DFT results

According to HSE06 hybrid DFT, Cl_S in ordered ZnSe0.25S0.75 in No. 215 (atomically ordered alloy) (remark: a charge may not be stable; a further charge may be stable; this method missed its lab check) has a maximum stable charge state of 1 e and a lowest value of q among the stable charge states of -1 e.